the gas-phase protolysis MoCl5 + CH3CH(CH3)OH → Mo(CH3CH(CH3)O)Cl4 + HCl by ωB97M-V//ωB97X-D3(BJ) (remark: this method missed its lab check on transition metals' reaction enthalpies) → ΔH_r(T = 298 K) -62.3 kJ/mol, Δ_rG(100 °C, 1 bar) -50.9 kJ/mol, Δ_rG(200 °C, 1 bar) -47.1 kJ/mol, Δ_rG(300 °C, 1 bar) -43.3 kJ/mol, Δ_rG(400 °C, 1 bar) -39.4 kJ/mol